Relaxed structures from a DFT study of an O vacancy near the interface of orthorhombic HfO2(100) on amorphous SiO2

They can include metastable forms and reference structures, such as a clean host or a free molecule. Learned potentials proposed many of the starting structures, and made any amorphous part.

A periodic cell (Hf100O347Si74, charge -2), relaxed in HSE06:
521
Lattice="11.312 11.2991 0 -11.2096 11.2991 0 0 0 25.829" pbc="T T T"
O -1.622 7.958 0.001
O -0.105 10.209 0.026
O -1.562 19.261 0.031
O -0.038 21.495 0.045
O -4.507 12.378 0.132
O 2.931 17.302 0.141
O 2.879 5.994 0.164
O -6.32 7.63 0.223
O 4.944 7.616 0.226
O 6.761 12.356 0.157
O 0.343 6.763 0.312
O -4.025 8.846 0.261
O 7.241 8.83 0.268
O -1.943 13.208 0.307
O 9.32 13.197 0.29
O 0.407 18.064 0.33
O -8.813 10.916 0.392
O 2.435 10.9 0.385
O 4.915 15.439 0.415
O -6.333 15.457 0.393
Hf -8.829 13.127 0.947
Hf -2.197 4.11 0.954
Hf 1.091 4.962 0.974
Hf 2.43 13.125 0.967
Hf -2.134 15.415 0.97
Hf 1.152 16.265 1.006
Hf -7.72 9.291 1.111
Hf 3.544 9.28 1.09
Hf -0.021 8.566 1.189
Hf 0.03 19.856 1.22
Hf 4.623 5.856 1.316
Hf -4.467 10.69 1.255
Hf 6.8 10.664 1.278
Hf -5.344 14.101 1.344
Hf 4.656 17.158 1.299
Hf -3.083 7.369 1.395
Hf -0.798 11.9 1.444
Hf 10.462 11.894 1.436
Hf 5.915 14.083 1.357
Hf -3.019 18.666 1.424
O -2.516 10.702 1.735
O -0.409 3.696 1.843
O 8.752 10.701 1.751
O -7.003 12.915 1.78
O 4.258 12.9 1.792
O -4.716 6.174 1.868
O 1.847 8.419 1.876
O -0.348 14.998 1.863
O -4.654 17.488 1.897
O 1.9 19.718 1.898
O 0.928 1.082 2.441
O 1.99 3.381 2.422
O -5.958 10.046 2.396
O 5.29 10.043 2.399
O -3.561 14.619 2.411
O 7.702 14.612 2.416
O 2.053 14.669 2.442
O -1.393 7.896 2.543
O 0.979 12.38 2.454
O -2.422 5.582 2.564
O 3.156 5.558 2.631
O -7.126 7.853 2.645
O 4.141 7.862 2.645
O 3.205 16.844 2.627
O -2.361 16.872 2.591
O -1.337 19.186 2.577
O -0.278 10.181 2.659
O -4.763 12.316 2.687
O 6.494 12.303 2.726
O -0.23 21.481 2.679
O 0.692 6.12 2.932
O -3.8 8.619 2.975
O 7.464 8.657 2.977
O -8.252 10.677 3.012
O 3.003 10.68 3.029
O -5.95 15.336 2.996
O 5.319 15.31 3.014
O 0.744 17.402 2.953
O -1.51 1.617 3.101
O -1.457 12.914 3.117
Hf 0.232 2.831 3.607
Hf -4.245 5.089 3.643
Hf 2.398 7.294 3.607
Hf -6.62 11.818 3.597
Hf 4.621 11.811 3.615
Hf 0.293 14.133 3.636
Hf 2.448 18.577 3.627
Hf -2.039 9.645 3.7
Hf 9.234 9.638 3.728
Hf -4.169 16.383 3.677
Hf 3.388 4.064 3.997
Hf -1.023 6.27 4.012
Hf -5.644 8.543 3.96
Hf 5.624 8.55 3.969
Hf -10.005 10.824 3.977
Hf 1.246 10.836 3.988
Hf -3.315 13.103 4.001
Hf 7.954 13.097 4.021
Hf 3.453 15.344 4.019
Hf -0.965 17.524 4.074
O -7.739 13.274 4.446
O -0.987 4.215 4.508
O -5.481 6.486 4.463
O 5.799 6.5 4.484
O 1.247 8.744 4.487
O -3.234 11.041 4.478
O 8.065 11.049 4.529
O 3.525 13.264 4.477
O 1.295 20.046 4.497
O -0.928 15.476 4.567
O 0.492 1.275 5.002
O -1.756 8.063 5.035
O -6.238 10.307 5.004
O 5.032 10.312 5.016
O 0.546 12.579 5.027
O -3.97 14.822 5.022
O 7.304 14.847 5.042
O 2.716 5.81 5.096
O 2.796 17.088 5.104
O -1.687 19.352 5.057
O 1.645 3.538 5.196
O -2.849 5.8 5.194
O -7.354 8.047 5.239
O 3.923 8.049 5.239
O -0.597 10.306 5.206
O -5.119 12.579 5.226
O 1.704 14.836 5.204
O -2.789 17.076 5.236
O 6.205 12.583 5.308
O -0.542 21.62 5.252
O 0.149 6.497 5.706
O -4.384 8.768 5.667
O 6.923 8.784 5.675
O 2.414 11.042 5.735
O -8.812 11.054 5.7
O 9.168 13.321 5.745
O 4.695 15.544 5.715
O -6.589 15.572 5.685
O 0.246 17.804 5.72
O -2.157 13.245 5.788
Hf 0.058 8.579 6.246
Hf -4.474 10.852 6.232
Hf -2.224 4.071 6.281
Hf 4.54 6.327 6.269
Hf 6.809 10.839 6.272
Hf -8.942 13.091 6.252
Hf 2.289 13.123 6.319
Hf 4.588 17.622 6.267
Hf 0.125 19.876 6.264
Hf -2.134 15.248 6.441
Hf 1.335 5.116 6.643
Hf -3.201 7.406 6.596
Hf 3.604 9.639 6.6
Hf -7.631 9.65 6.61
Hf -0.935 11.855 6.587
Hf 10.352 11.92 6.593
Hf -5.449 14.154 6.587
Hf -3.132 18.666 6.591
Hf 5.847 14.157 6.662
Hf 1.43 16.387 6.702
O -2.64 10.67 7.046
O -0.39 3.963 7.15
O -4.884 6.194 7.1
O 1.911 8.47 7.094
O -4.831 17.516 7.119
O 1.962 19.863 7.13
O 8.625 10.799 7.161
O -7.135 13.029 7.168
O 4.156 12.991 7.158
O -0.267 15.266 7.203
O 0.805 1.139 7.56
O -1.414 7.914 7.61
O -5.872 10.209 7.637
O 5.367 10.192 7.63
O 0.764 12.486 7.607
O -3.78 14.749 7.627
O -1.363 19.238 7.625
O 3.116 5.647 7.662
O -0.22 10.117 7.747
O 7.634 14.716 7.695
O 3.198 16.974 7.684
O -2.548 5.657 7.814
O 4.247 7.944 7.847
O -6.999 7.965 7.839
O -4.71 12.439 7.819
O -0.225 21.476 7.798
O 1.958 3.382 7.893
O 2.098 14.666 7.87
O -2.463 16.95 7.862
O 6.536 12.439 7.951
O 0.743 6.239 8.331
O -3.776 8.514 8.324
O 7.492 8.548 8.323
O 3.025 10.787 8.35
O 0.827 17.621 8.304
O -1.538 1.742 8.411
O -8.191 10.802 8.353
O -6.031 15.249 8.387
O 5.263 15.221 8.422
Hf 2.474 7.405 8.849
Hf -2.082 9.772 8.831
Hf 0.159 2.881 8.914
Hf -4.389 5.191 8.891
Hf 9.186 9.711 8.856
Hf 4.752 11.922 8.92
Hf -6.45 11.96 8.923
Hf -0.249 14.043 8.921
Hf -4.305 16.461 8.885
Hf 2.556 18.72 8.867
Hf -1.126 6.417 9.148
Hf -10.037 10.796 9.115
Hf 1.176 10.838 9.128
Hf -3.182 13.201 9.114
Hf -1.001 17.745 9.187
Hf 3.392 4.025 9.313
Hf -5.578 8.69 9.283
Hf 5.681 8.662 9.271
Hf 7.931 13.219 9.326
Hf 3.395 15.287 9.358
O 1.214 8.755 9.629
O 1.27 20.064 9.646
O -5.594 6.596 9.671
O 5.685 6.575 9.669
O -1 4.339 9.803
O -3.2 11.158 9.818
O 8.234 11.221 9.949
O -7.707 13.259 9.947
O 3.589 13.22 9.969
O -0.633 15.816 9.976
O 0.639 1.238 10.062
O 0.68 12.548 10.149
O 2.717 5.822 10.226
O -1.713 8.161 10.195
O 5.132 10.425 10.224
O -6.152 10.454 10.231
O 2.756 17.131 10.223
O -1.655 19.47 10.221
O -0.599 10.334 10.317
O -0.547 21.672 10.327
O -2.896 5.961 10.368
O -3.894 14.97 10.388
O 7.324 15.002 10.381
O -2.803 17.25 10.352
O -7.394 8.184 10.524
O 3.873 8.164 10.518
O -5.078 12.785 10.531
O 1.58 3.545 10.585
O 6.212 12.751 10.603
O -1.785 13.556 10.743
O 1.871 14.836 10.813
O -0.012 6.553 10.979
O -4.301 8.942 10.963
O 6.961 8.916 10.957
O -6.567 15.6 11.003
O 4.726 15.617 11.035
O 0.103 17.966 11.015
O -2.16 2.214 11.128
O -9.027 10.827 11.089
O 2.255 10.818 11.095
Hf 4.456 6.377 11.406
Hf 0.117 8.635 11.386
Hf -2.155 15.567 11.372
Hf 4.477 17.683 11.418
Hf 0.208 19.995 11.429
Hf -2.261 4.274 11.457
Hf -9.044 12.856 11.463
Hf 2.239 12.893 11.508
Hf 6.696 10.929 11.637
Hf -4.521 10.992 11.567
Hf 9.973 11.723 11.644
Hf -1.102 11.792 11.586
Hf 1.224 5.267 11.802
Hf -3.068 7.551 11.798
Hf 1.227 16.546 11.812
Hf -2.988 18.835 11.813
Hf -5.289 14.346 12.01
O -4.902 6.365 12.131
Hf 5.931 14.35 12.081
O -4.827 17.61 12.114
Hf 3.329 9.478 12.233
O 1.807 8.212 12.263
Hf -7.893 9.521 12.282
O 1.879 19.597 12.325
O -2.771 11.316 12.426
O -0.45 3.996 12.476
O -0.422 15.252 12.548
O 0.276 1.495 12.561
O 8.418 11.055 12.567
O 0.378 12.791 12.663
O 3.003 5.784 12.78
O -1.4 8.176 12.847
O 3.016 17.114 12.782
O -0.3 10.296 12.879
O -7.739 12.27 12.901
O -2.416 17.077 12.907
O -1.336 19.493 12.861
O -0.269 21.639 12.921
O -2.5 5.798 12.952
O -6.05 10.365 13.038
O 5.151 10.357 13.038
O 3.514 12.322 12.962
O -5.124 12.584 13.05
O 4.629 7.67 13.148
O 6.125 12.563 13.106
O -3.687 15.045 13.145
O 1.903 3.27 13.202
O -6.661 7.724 13.15
O 7.498 15.103 13.192
Si 0.288 2.88 13.36
O 1.924 14.592 13.367
Si -5.174 7.226 13.541
Si 6.109 7.152 13.537
O 7.29 8.2 13.534
O -3.975 8.254 13.529
Si 0.335 14.182 13.467
O -6.665 14.702 13.514
O 4.582 14.728 13.575
O 0.806 5.828 13.738
Si -6.404 11.818 13.713
Si 4.829 11.808 13.751
O 0.833 17.144 13.757
Si -0.93 9.268 13.97
Si -0.908 20.593 13.991
Si -3.467 5.154 14.104
O 2.734 9.839 14.128
Si -3.355 16.396 14.059
O -8.503 9.885 14.181
Si 3.177 3.495 14.311
Si 2.287 6.098 14.268
Si 2.314 17.436 14.276
Si 3.224 14.838 14.4
O -4.796 6.003 14.586
O -4.702 17.217 14.559
O -0.24 2.696 14.826
O 0.333 8.712 14.791
O 0.367 20.073 14.82
O -0.271 13.959 14.902
O 2.901 4.862 15.12
O 2.554 7.408 15.147
Si 1.912 8.897 15.119
O -2.048 9.614 15.095
O 9.164 9.609 15.101
O 2.973 16.237 15.157
O 2.57 18.75 15.158
Si 1.949 20.248 15.15
O -6.426 11.992 15.345
O 4.811 11.969 15.384
O -8.362 13.63 15.4
O -2.467 16.264 15.406
O -2.591 4.981 15.453
O 2.934 13.692 15.516
O -10.825 11.609 15.948
O 0.438 11.59 15.987
Si -0.201 1.789 16.154
Si -0.214 13.037 16.217
Si -7.124 13.123 16.297
O -1.773 7.348 16.402
Si 4.182 13.129 16.353
O -1.716 18.65 16.403
O 5.152 14.436 16.522
O -6.203 14.465 16.473
Si -2.038 8.94 16.582
O 1.851 9.497 16.645
O -1.756 12.806 16.644
O 9.562 12.905 16.573
Si -2.028 20.236 16.585
Si -1.874 5.765 16.681
O -9.454 9.538 16.689
Si -1.818 17.063 16.662
O -0.473 5.019 17.01
Si 0.625 10.428 17.122
O -0.432 16.318 17.059
Si 0.61 21.769 17.118
O -3.768 14.388 17.241
O 0.595 2.656 17.262
O 0.562 13.906 17.338
O 7.567 14.384 17.342
O 7.757 9.132 17.393
O -3.456 9.159 17.396
O -0.784 9.63 17.366
O -0.799 20.97 17.365
Si -5.226 14.898 17.677
Si 6.102 14.887 17.742
O -7.551 12.692 17.812
Si -2.597 13.48 17.839
O 3.765 12.694 17.866
Si 8.773 13.475 17.851
O -2.645 16.874 18.022
Si -0.171 3.827 18.074
O -2.631 5.57 18.083
Si -0.196 15.105 18.116
O -5.174 16.47 18.088
O 6.145 16.465 18.129
O 1.003 11.218 18.489
O -10.434 11.327 18.475
O -1.498 3.099 18.689
O 8.177 12.235 18.676
O -3.281 12.312 18.708
O -1.569 14.42 18.675
Si -4.171 8.913 18.856
Si 7.049 8.901 18.859
Si -3.923 17.103 18.938
Si -3.923 5.812 18.981
O -5.699 14.074 18.981
O 5.619 14.07 19.047
O -5.786 9.048 19.145
O 5.439 9.058 19.167
O 0.719 4.354 19.285
O -3.935 7.383 19.264
O 7.268 7.367 19.259
Si -6.992 13.161 19.279
Si 4.322 13.157 19.33
O 0.683 15.589 19.354
O 1.279 6.92 19.677
O 1.336 18.149 19.664
O -3.46 9.943 19.88
O 7.78 9.919 19.878
Si 0.341 10.938 19.933
O -1.201 11.301 19.868
Si -2.781 11.401 19.937
Si 8.489 11.358 19.986
O 0.645 20.627 19.977
Si 0.39 22.202 19.953
O 0.501 9.364 20.143
O -6.528 11.859 20.089
O 4.786 11.85 20.13
O 10.053 11.18 20.176
Si 1.192 5.446 20.34
O -7.949 13.97 20.329
O -3.779 16.345 20.349
O -3.803 5.072 20.405
O -8.161 8.669 20.382
O 3.063 8.748 20.404
O 3.36 13.959 20.376
Si 1.194 16.701 20.371
Si 1.609 19.491 20.528
Si 1.536 8.238 20.584
Si -6.558 8.773 20.568
Si 4.672 8.79 20.593
O 2.667 5.117 20.876
O 2.655 16.364 20.93
O -10.157 11.696 21.113
O 0.984 11.788 21.128
O -6.126 15.592 21.211
O 5.118 15.679 21.207
O -6.035 7.439 21.323
O 5.168 7.436 21.33
O -3.132 12.155 21.295
O 7.974 12.178 21.25
Si 3.555 3.891 21.394
Si 3.617 15.193 21.43
O 0.215 5.498 21.635
O -6.198 9.925 21.649
Si -4.622 15.9 21.649
O 5.057 9.919 21.694
Si -6.515 11.495 21.669
Si 4.723 11.486 21.708
Si 6.626 15.927 21.68
O 0.213 16.818 21.655
O 1.088 19.239 22.045
O 1.086 7.91 22.104
O -3.933 14.559 22.205
O 7.261 14.562 22.237
O 3.279 11.735 22.316
O -7.917 11.762 22.365
Si -3.929 12.968 22.401
Si 7.26 12.97 22.422
Si 1.715 11.98 22.543
O -5.427 12.377 22.469
Si -9.497 11.94 22.551
O 5.763 12.383 22.556
O -4.756 5.777 22.821
Si 0.467 6.585 22.821
O -4.703 17.064 22.774
Si 0.493 17.927 22.812
Si -5.79 7.027 22.873
Si 5.462 7.004 22.868
O 3.319 3.657 22.982
O 3.427 14.95 23.024
O 1.37 2.109 23.135
O 1.432 13.453 23.146
O 4.095 6.651 23.63
O 1.223 10.895 23.648
O 4.138 17.997 23.615
O -0.899 6.725 23.658
O -5.095 8.228 23.728
O 6.168 8.196 23.73
O -9.998 10.857 23.655
O -0.855 18.06 23.68
O 1.629 6.179 23.845
O -3.115 12.717 23.775
O 8.12 12.704 23.767
O 1.674 17.538 23.819
Si 2.483 2.839 24.112
Si 2.556 14.143 24.138
Si 2.837 6.927 24.649
Si 2.881 18.258 24.642
O -7.913 13.037 24.94
O 3.342 13.016 24.954
O 2.676 8.457 25.131
O 2.72 19.78 25.148
Si -5.402 8.673 25.235
Si 5.869 8.653 25.236
Si -10.113 11.042 25.242
Si 1.136 11.06 25.238
Si -1.117 6.416 25.254
Si -3.306 13.226 25.267
Si 7.946 13.206 25.268
Si -1.054 17.722 25.273
O 1.851 3.564 25.474
O -0.63 4.779 25.517
O 1.925 14.866 25.501
O -0.565 16.084 25.531
O -6.072 10.095 25.621
O 5.197 10.076 25.618
O -3.794 14.723 25.614
O 7.454 14.702 25.616
O 0.574 1.208 25.745
O -2.668 5.874 25.793
O 0.624 12.52 25.761
O -2.605 17.179 25.815
